Task: estimate the DFT-PBEsol result for Na4MnFeCl8 [P2/m].
Answer: largest atomic spin magnetic moment 4.325 μ_B